Task: estimate the PBEsol on HSE06 geometries result for the iron interstitial (Fe_i) in 4H-SiC [P63mc, #186] (4H polytype, charge 0, spin 1, about C3v symmetry, nucleus: Si with 4 C at 1.85 to 2.05 Å and 1 Fe at 2.21 Å, 2.21 Å from the atom with the most spin, mean of 3 alike) (remark: the isotropic part lacks core polarization).
Answer: A_iso(²⁹Si) 8.84 MHz and anisotropic ²⁹Si hyperfine constant b (A∥ = a + 2b) -1.58 MHz

Task: estimate the DD-PBE0 on HSE06 geometries result for the divacancy (V_Si–V_Si) in Si-I (charge -1, spin 1/2, about Cs symmetry, nucleus: Si with 3 Si at 2.37 to 2.44 Å, 4.36 Å from the atom with the most spin, mean of 2 alike) (remark: the ground state is unsure; may not be the lowest state of this charge; may be spin-contaminated; not the lowest state that a search found; the isotropic part lacks core polarization).
Answer: A_iso(²⁹Si) -127 MHz and anisotropic ²⁹Si hyperfine constant b (A∥ = a + 2b) -5.57 MHz

Q: What does DD-PBE0 on HSE06 geometries give for the oxygen–oxygen complex (O_i–O_i) in α-quartz SiO2 [P3221, #154] (charge -1, spin 1/2, about C1 symmetry, nucleus: Si with 5 O at 1.63 to 1.97 Å, 2.72 Å from the atom with the most spin) (remark: the isotropic part lacks core polarization)?
A: The A_iso(²⁹Si) is 6.28 MHz and the anisotropic ²⁹Si hyperfine constant b (A∥ = a + 2b) is -0.84 MHz.

Task: estimate the DFT-HSE06 result for an iron-on-silicon substitution (Fe_Si) in Si2N2O [Cmc21, #36] (charge -2, spin 2, about C1 symmetry, nucleus: Si with 1 O at 1.64 Å and 3 N at 1.64 to 1.75 Å, 3.04 Å from the atom with the most spin) (remark: the isotropic part lacks core polarization).
Answer: A_iso(²⁹Si) 2.00 MHz and anisotropic ²⁹Si hyperfine constant b (A∥ = a + 2b) -0.48 MHz

Task: estimate the PBEsol on HSE06 geometries result for an oxygen-on-nitrogen substitution (O_N) in beta-Si3N4 (charge -2, spin 1/2, on the N site with 3 Si at a mean 1.74 Å, about C1 symmetry, nucleus: Si with 1 O at 1.65 Å and 3 N at 1.75 to 1.82 Å, with the most spin) (remark: this charge is never the stable one; the isotropic part lacks core polarization).
Answer: A_iso(²⁹Si) -263 MHz and anisotropic ²⁹Si hyperfine constant b (A∥ = a + 2b) -23.1 MHz

Task: estimate the DFT-HSE06 result for interstitial Ge in zinc-blende SiGe [F-43m] (an ordered alloy, charge +1, spin 1/2, about Cs symmetry, nucleus: Si with 4 Ge at 2.42 to 2.44 Å, 2.84 Å from the atom with the most spin) (remark: this charge is never the stable one; the isotropic part lacks core polarization).
Answer: A_iso(²⁹Si) -59.6 MHz and anisotropic ²⁹Si hyperfine constant b (A∥ = a + 2b) 0.59 MHz